With DFT-r2SCAN, we obtain for substitutional oxygen on the nitrogen site in Al₃NP₂ in Imm2, no. 44 (1 of 9 replaced) a unit cell dimension a of 3.647 angstrom, a b lattice parameter of 10.92 angstrom, a cell length c of 5.012 angstrom and a change in cell volume per atom of 0.688 %.
Calculations on the (110) facet of HfNbIn in I4mm, no. 107 (7.5 Å thick) with DFT-r2SCAN yield a surface energy of 1.78 J/m².
Calculations on the (0001) facet of Rh₂Pd₃ in R3̄m, no. 166 (11.1 Å thick) with DFT-PBEsol yield an electronic DOS in a window of about ±0.2 eV centered on the Fermi energy of 2.307 states/eV per atom.
With DFT-HSE06, we obtain for a neutral scandium monovacancy in Sc₂AgGa₂ in P4/mbm, no. 127 (supercell size: 30 atoms) an electronic DOS in a window of about ±0.4 eV centered on the Fermi energy of 0.510 states/eV per atom.
Calculations on Mn substituting for Hf in Hf3VC4 in Pm-3m (1 in 12) with DFT-r2SCAN yield an electronic DOS in a window of about ±0.4 eV centered on the Fermi energy of 0.278 states/eV per atom, a spin polarization near the Fermi level of 1.31 %, a M_tot per cell of 2.827 μ_B and a highest spin magnetic moment among all atomic sites of 2.772 μ_B.
With SOGGA, we obtain for Zr substituting for Ti in Ti2PdZn in I4/mmm (1 in 18) an electronic DOS in a window of about ±0.4 eV centered on the Fermi energy of 1.081 states/eV per atom.
Calculations on Ga₅Ge in Cmmm, no. 65 with DFT (LDA) yield a formation enthalpy of 0.06 eV/atom.
With DFT-r2SCAN, we obtain for the (100) facet of V₈Au in I4/mmm, no. 139 (17.7 Å thick) (remark: doubtful: a missing or small moment may come from starting with too little spin, or none) an electronic DOS in a window of about ±0.2 eV centered on the Fermi energy of 1.132 states/eV per atom.